Calculated properties

Formula & Symmetry & System & Method & Remark & Integrated spin density summed over all Ga sites [electrons] & Integrated spin density summed over all In sites [electrons] & Integrated spin density summed over all O sites [electrons] & Integrated spin density summed over all Zn sites [electrons] \\
\hline
InGaZnO4 & P2/m & Ga on Zn's site next to a vacancy of Zn, Ga and Zn ordered in rows, charge 0, spin 1/2, about Cs symmetry & HSE06 & this charge is never the stable one & 0.00 & -0.02 & 1.02 & 0.00 \\